{"formula": "BiNiPuO6", "sg": "P-31c", "xc": "r2SCAN+U", "magnetic moment [μB/atom]": 0.00}
{"formula": "Pu2Rh3Ga", "sg": "R-3m", "xc": "r2SCAN", "mean Bader basin volume (Pu) [Å³]": 19.4, "mean Bader basin volume (Rh) [Å³]": 18.3, "mean Bader basin volume (Ga) [Å³]": 13.3}